DFT results

At the PBEsol ΔSCF on r2SCAN+rVV10 geometries level, a surface Ti atom (bonded to 5 N, and to Cl of the adsorbate; 0.1 Å above the adsorbate-free surface's top heavy atom) beside the adsorbed product of the step ZrCl4 → ZrCl3* + Cl* on clean (100)-oriented TiN surface (at a coverage of 0.86/nm²) (remark: its lab check passed, but had no case like this; the product may have lower forms) shows a core-level Ti 2p3/2 binding-energy shift (relative to the substrate's own line) of 0.45 eV.